DFT results

- ScAlN2 (R-3m), at 7.5 GPa: vdW-DF-cx computed smallest direct gap 2.562 eV
- TiPt$_{2}$S$_{3}$Se$_{3}$ (P3m1, trigonal), (0001) biaxial strain, ε = -3%: r2SCAN+D3(BJ) (remark: without LO-TO splitting) highest zone-center phonon 369 cm⁻¹
- Ba$_{4}$AgAu$_{3}$Sb$_{4}$ (C2, monoclinic): DFT-PBEsol density of states within about 0.4 eV of the Fermi level 0.304 states/eV per atom, energy of mixing from BaAgSb and BaAuSb in the I41md structure 0.732 meV/atom
- ordered Hf$_{0.5}$Ti$_{0.5}$IrAgGa (P$\bar{4}$m2, tetragonal), cell parameters taken from HfTiIr$_{2}$Cu$_{2}$Ga$_{2}$: DFT (r2SCAN) mean distance to the nearest neighbour 2.644 Å, mean distance from the Ag site to its 13 nearest neighbours 2.811 Å